Computed values

## vacant N site near the boundary between HfO2 and GaN(0001), 6.2 Å deep in GaN from interface 2, the N-polar (000-1) face of GaN in contact with HfO2, 4-fold Ga coordinated
DFT-HSE06 results
remark: one site in one model; shallow levels aren't counted
stable charge state at the VBM of GaN: 3 e
stable charge state at the CBM of GaN: -1 e